## rock-salt ScN (Fm-3m), (001) surface, 4.5 Å film
r²SCAN results
VBM depth below vacuum: 3.51 eV

## ScSbSe2Te (R3m, rhombohedral), 2D sheet, 1 ML
PBE+D3(BJ) results
remark: doubtful
VBM depth below vacuum: 5.57 eV

## WMoS2Te2 (Cm), sheet, 1 layer
PBE+D3(BJ) results
remark: doubtful
VBM depth below vacuum: 4.42 eV

## Ga5P2As3 (Cm, monoclinic), (0 1 0) facet, d_slab = 7.9 Å
revPBE results
VBM depth below vacuum: 4.96 eV

## MgZnO2 (R-3m, rhombohedral), (11-20) facet, d_slab = 7.5 Å
PBE results
VBM depth below vacuum: 4.75 eV

## Sn2CGe (Pmn21, orthorhombic), (1 0 0) facet, d_slab = 3.9 Å
LDA results
VBM depth below vacuum: 4.84 eV

## GeSiO4 (P21/c, monoclinic), (0 0 1) facet, d_slab = 4.7 Å
LAK results
VBM depth below vacuum: 8.76 eV

## α-LiBO2, (0 1 0) facet, d_slab = 10.9 Å
HSE06@PBE results
VBM depth below vacuum: 7.79 eV